First-principles data

When CF4 in C2/c is calculated with PET-OMAD-S+D3(BJ) (machine-learned potential), the lowest zone-center optical phonon frequency (negative if imaginary) is 18.49 cm-1.
When CoMnVS4 in Cm (↑↑ spin arrangement) is calculated with MS-PBEl, the highest spin magnetic moment among all atomic sites is 1.544 Bohr magnetons.
When NaCrS2 in P-3m1 is calculated with PBEsol, the ΔHf is -0.94 eV per atom.
We ran r²SCAN+rVV10 on Ni9ZnSb2 in I4/mmm (I4/mmm-ordered, unlike-pair fraction 67%) (remark: doubtful: it includes the strain energy of another functional's geometry) and found that its ΔHf is -0.12 eV per atom.